Simulation summary

According to PET-OMat-S (machine-learned potential), IrCo6 in Cmcm has a lowest optical phonon at the zone centre (negative if imaginary) of -77.66 cm⁻¹.